Calculated properties

HSEsol gives trigonal PtTe2 (platinum ditelluride) (P-3m1, no. 164) (+1.5% shear, axes [1-100] and [11-20]) a density of electronic states g(E) within roughly 0.2 eV on either side of the Fermi level of 0.308 states/eV per atom, an average band velocity magnitude at E_F of 5.743 10⁵ m/s, a strain energy per atom of 1.074 meV atom⁻¹ and a τ of 0.943 GPa. r²SCAN predicts that tetragonal Ru2CuAl (P4/mmm, no. 123) has a phonon-limited in-plane resistivity ρ_ab at room temperature of 11.85 μΩ-cm, a 300 K lattice-scattering resistivity along c of 11.53 μΩ-cm, a dimensionless electron–phonon coupling λ_el-ph of 0.381 and an electronic mean free path at room temperature of 6.747 nm. GGA-PBEsol predicts that tetragonal Lu2AsPO8 (I-4m2, no. 119) has an orientationally averaged effective hole mass (harmonic average) of 3.940 m_e, a G_VRH of 66.02 GPa, a Young's modulus E in the Hill approximation of 172.7 GPa, a Γ-point frequency of the computational cell's topmost phonon branch of 1017 cm-1, an excess enthalpy over a mechanical mixture of I41/amd LuPO4 and I41/amd LuAsO4 of 6.780 meV atom⁻¹ and a Poisson's ratio from the Hill-averaged bulk and shear moduli of 0.308. HSE gives rhombohedral HgHfN2 (R-3m, no. 166) a calculated energy gap of 1.5 eV. HISS gives orthorhombic Ta5Fe (Cmmm, no. 65) a density of electronic states g(E) within roughly 0.2 eV on either side of the Fermi level of 0.594 states/eV per atom. HSE gives tetragonal PTO (+3% shear, axes [110] and [001]) a calculated direct band gap of 3.962 eV, a strain energy per atom of 1.678 meV atom⁻¹ and a τ of 1.324 GPa. r²SCAN predicts that TiMoCu6 (P4/mmm) has a volume of 13 Å3/atom. PET-OMat-S+D3(BJ) (machine-learned potential) predicts that triclinic RbCdSbBr3Cl3 (P1, no. 1) (remark: doubtful: it relaxed to a cell whose proportions differ from the given one's by over 8%) has a polycrystalline transverse sound velocity of 1.134 km/s and a Debye temperature from elastic constants of 116.8 K. optB88-vdW gives MnAlSn (Pnma) (-1.6% biaxial strain in the (001) plane) a calculated energy gap of 0.4 eV. HSE predicts that TaSi (Pnma) has a ΔH_f of -0.5 eV/atom. ωB97X gives CsLiZnSe2 (I-4m2) a calculated direct band gap of 7.322 eV. r²SCAN+SOC gives tetragonal Ti3AuAl2 (P4/mmm, no. 123) a density of electronic states g(E) within roughly 0.2 eV on either side of the Fermi level of 0.877 states/eV per atom. In experiments on MnAu4 (I4/m), the ordered moment is 4.15 μB (for Mn). PBEsol+SOC gives monoclinic MnAu4 (C2/m, no. 12) (remark: not the ground state) a density of electronic states g(E) within roughly 0.4 eV on either side of the Fermi level of 0.398 states/eV per atom, a maximum local spin moment of 3.908 Bohr magnetons and a maximum absolute site-resolved orbital moment m_orb of 0.016 Bohr magnetons. MS1 gives InGa2P3 (I-4m2) a volume of 22 Å3/atom. r²SCAN predicts that monoclinic ordered AlCuSTe0.5Se0.5 (Cm, no. 8) has a ΔH_f of -0.6 eV/atom. As measured, SrO (Fm-3m) has a formation enthalpy of -141.1 kcal/mol, or -3.059 eV/atom (NaCl type). RPA@r²SCAN predicts that NaCl-type strontium oxide has a ΔH_f of -3.0 eV/atom.